Computed values

Crystal  Case  Theory  Remark  Result
bare Mo(110) surface  reaction [C4H9S]* + Hf(NMe2)4 → NMe2* + [C4H9S]Hf(NMe2)3 (Hf(NMe2)4 = tetrakis(dimethylamido)hafnium) at a full inhibitor layer of butanethiol (bound by BuSH → C4H9S* + ½ H2; 5.9 per nm²), less one molecule per cell,, cell footprint 1.54 nm², gas pressure set to 10 Pa  transition-state theory on r2SCAN+rVV10  not checked against measurements; from a constrained structure, not a true saddle; the final products' energy is unknown; with estimated vibrations  log10 of the net rate per site in s⁻¹ at 150 °C, for this reaction in the absence of competing ones -62.8; log10 of the net rate per site in s⁻¹ at 250 °C, for this reaction in the absence of competing ones -52.0; log10 of the net rate per site in s⁻¹ at 350 °C, for this reaction in the absence of competing ones -44.6
a-InGaZnO4 with an OH site density of 6.9 sites/nm²  reaction O-[C3H9Si]* + HfCl4 → O-HfCl3* + [C3H9Si]Cl at a full inhibitor layer of (dimethylamino)trimethylsilane (bound by SiMe3(NMe2) + H* → SiC3H9* + C2H7N; 3.4 per nm²), less one molecule per cell,, cell footprint 1.16 nm², gas pressure set to 10 Pa  transition-state theory on rev-vdW-DF2//r2SCAN+rVV10  not checked against measurements; includes a rearrangement of the surface; one patch of a glass that a learned potential made; the slab has a lower form; with estimated vibrations  log10 of the net rate per site in s⁻¹ at 150 °C, for this reaction in the absence of competing ones -10.8; log10 of the net rate per site in s⁻¹ at 250 °C, for this reaction in the absence of competing ones -8.9; log10 of the net rate per site in s⁻¹ at 350 °C, for this reaction in the absence of competing ones -7.6
a-Si3N4 with an areal density of 4.3 per nm² for NH2 and 4.3 per nm² for NH  reaction N-[C3H7Cl2Si]* + MoCl5 → N-MoCl4* + [C3H7Cl2Si]Cl at a full inhibitor layer of trichloro(propyl)silane (bound by Si(nPr)Cl3 + H* → SiC3H7Cl2* + HCl; 2.6 per nm²), less one molecule per cell,, cell footprint 1.16 nm², gas pressure set to 10 Pa  transition-state theory on rev-vdW-DF2//r2SCAN+rVV10  not checked against measurements; from a constrained structure, not a true saddle; its edge-sharing tetrahedra may be unusually reactive; one patch of a glass that a learned potential made; the separated products may be too high; the slab has a lower form; with estimated vibrations  log10 of the net rate per site in s⁻¹ at 250 °C, for this reaction in the absence of competing ones -19.3; log10 of the net rate per site in s⁻¹ at 400 °C, for this reaction in the absence of competing ones -15.5; log10 of the net rate per site in s⁻¹ at 550 °C, for this reaction in the absence of competing ones -13.0
a-HfO2 with an OH site density of 6.7 sites/nm²  reaction O-H* + Ru(EtCp)2 → O-Ru(EtCp)* + EtCpH (Ru(EtCp)2 = bis(ethylcyclopentadienyl)ruthenium) at a full inhibitor layer of 3-hexyne (bound by hexyne + H* → C6H11*; 2.5 per nm²), less one molecule per cell,, cell footprint 1.19 nm², gas pressure set to 10 Pa  transition-state theory on r2SCAN+rVV10  not checked against measurements; crowded by its periodic images; from a constrained structure, not a true saddle; one patch of a glass that a learned potential made; with estimated vibrations  log10 of the net rate per site in s⁻¹ at 150 °C, for this reaction in the absence of competing ones -19.3; log10 of the net rate per site in s⁻¹ at 250 °C, for this reaction in the absence of competing ones -15.8; log10 of the net rate per site in s⁻¹ at 350 °C, for this reaction in the absence of competing ones -13.5